Calculated properties

ferroelectric orthorhombic HfO2, lutetium-on-hafnium substitution, charge state +1, total spin 1, approximate point group C1
functional: PBEsol on HSE06 geometries
remark: a lower, rearranged state exists; the electron may be partly the host's own
summed spin population Σρ(Hf): -0.06 electrons
summed spin population Σρ(Lu): 0.02 electrons
summed spin population Σρ(O): 2.04 electrons